DFT results

Crystal	Space group	Case	Functional	Remark	Result
HfO2 (hafnia)	Pca21, no. 29	Ti at an interstitial site (Ti_i)	r²SCAN with HSE06 band edges	a lower state may be missing; less sure for a partly filled d or f shell; an unsure finite-size correction; the host's gap may be too narrow	(4+/3+) defect level above the top of the valence band 2.71 eV; (4+/3+) defect level below the bottom of the conduction band 3.37 eV
gaseous OsF5⁺	-	triplet, cation of: osmium pentafluoride	r²SCAN-D4//ωB97X-D3(BJ)	the singlet is spin-contaminated, so the true gap is probably about twice this	singlet–triplet electronic energy gap (E_S − E_T) 0.30 eV